Computed values

aqueous [Hg(CH3N5)(OH)(H2O)2]⁺, seesaw, singlet, ligand bound by 1 ring N, protonated at ring N; ligand, in any protonation state: 5-aminotetrazolate / B3LYP-D4/C-PCM with 12 explicit outer waters / average distance from mercury to the nitrogen donor in the ligand's ring: 2.091 Å / average Hg–OH bond length: 2.039 Å / mean mercury–oxygen distance for inner-sphere water ligands: 2.742 Å / H-bond count with outer waters (solute as donor): 6 / nHB accepted from outer-shell waters: 3